Calculated properties

compound  case  theory  remark  integral reaction energy at this coverage, averaged from zero coverage [eV]  average ΔE of reaction over the coverage range from 2.7 per nm² to the present coverage [eV]
initially clean amorphous Al₂O₃ with 5.4 O atoms per nm² each replaced by 2 Cl  reaction O(surface) + 2 HCl(g) → 2 Cl(surface) + H2O(g), cell area 1.11 nm²  rev-vdW-DF2//r2SCAN+rVV10  not checked against measurements; a rebuilt layer, which a real surface needn't reach; one patch of a glass that a learned potential made  -0.79  -0.17